DFT results

Sr2Pt4AgZn3 (space group P-4m2, No. 115) / r2SCAN / real permittivity ε′ at 633 nm -4.0 / imaginary part of the relative permittivity at 633 nm 16
FrBiSe2 (space group R-3m, No. 166) / r2SCAN+rVV10 / selenium electric field gradient (Vzz) -3.46 ×10²¹ V/m² / Se quadrupolar asymmetry parameter ηQ 0.00
La2Rh3IrSi4 (space group P-4m2) / r2SCAN / ε2 at 3 eV excluding the intraband (Drude) term 11 / ε2 at 5 eV excluding the intraband (Drude) term 8.9
RuAsO4 (space group I4_1md, No. 109) / r2SCAN / modulus of elasticity in shear 111 GPa / modulus of elasticity in tension 287 GPa / lateral contraction ratio ν 0.29 / mass density 6.58 g/cc / bulk modulus under hydrostatic loading 223 GPa / universal anisotropy factor AU 3.1
hexagonal GST147 / HSE06+SOC / mh* in the heaviest direction 0.69 m_0 / effective hole mass for density of states calculations 0.085 m_0 / Nv at room temperature 6.2e+17 cm^-3; vs measured: hole mass = 0.46 m_e (conductivity mass, strongly degenerate p-type)
BiRe2O6 (space group C2/c, No. 15) / r2SCAN / stiffness matrix element C44 189 GPa / stiffness matrix element C55 81.1 GPa / stiffness matrix element C66 80.9 GPa / stiffness matrix element C15 -35.7 GPa / stiffness matrix element C25 -13.7 GPa / stiffness matrix element C35 -44.7 GPa
Sc4TiGa5 (space group P4/mmm, No. 123) / r2SCAN / titanium electric field gradient (Vzz) 0.32 ×10²¹ V/m² / Ti quadrupolar asymmetry parameter ηQ 0.00 / absolute value of eQV_zz/h at the titanium nucleus 1.93 MHz / Ti NQR frequency ν_NQR (highest line) 0.414 MHz
Rb3InP2 (space group P-1, No. 2) / r2SCAN+rVV10 / stiffness matrix element C44 9.6 GPa / stiffness matrix element C55 10.6 GPa / stiffness matrix element C66 8.5 GPa / stiffness matrix element C14 -1.2 GPa / stiffness matrix element C15 0.4 GPa / stiffness matrix element C16 -3.6 GPa
NbV2Au2 (space group I4/mmm, No. 139) / r2SCAN / volume-normalized absorption cross section of a small nanosphere in water (400–700 nm) 11 μm²/μm³ / volume-normalized absorption cross section of a small nanosphere in water (700–1350 nm) 3.9 μm²/μm³
Ca4H5Si3B5O20 (space group P1, No. 1) / HSE06 / calculated direct band gap 7.58 eV / calculated band gap including spin-orbit coupling 7.45 eV
HfRhAu2 (space group P4/nmm) / r2SCAN / modulus of elasticity in shear 58.7 GPa / modulus of elasticity in tension 159 GPa / lateral contraction ratio ν 0.35 / mass density 16.4 g/cc / bulk modulus under hydrostatic loading 178 GPa / universal anisotropy factor AU 0.74
Sr2Ir4AlSi3 (space group P-4m2, No. 115) / r2SCAN / DOS at EF with SOC 0.38 per eV per atom
Tl3Pb2BiSe6 (space group C2/m) / r2SCAN+rVV10 / ε2 at 3 eV excluding the intraband (Drude) term 20 / ε2 at 5 eV excluding the intraband (Drude) term 5.3
Ta2Fe (space group P-3m1, No. 164) / r2SCAN / Ta–Fe nearest-neighbor distance 2.69 Å / dNN(Ta–Ta) 2.72 Å
K4Tb3HoS8 (space group R-3m, No. 166) / HSE06 (remark: 4f levels left out) / calculated electronic band gap 3.20 eV
LaMgIn3 (space group I-4m2) / r2SCAN / lanthanum electric field gradient (Vzz) 6.15 ×10²¹ V/m² / La quadrupolar asymmetry parameter ηQ 0.00 / absolute value of eQV_zz/h at the lanthanum nucleus 30.6 MHz / La NQR frequency ν_NQR (highest line) 6.57 MHz / magnesium electric field gradient (Vzz) -1.04 ×10²¹ V/m² / Mg quadrupolar asymmetry parameter ηQ 0.00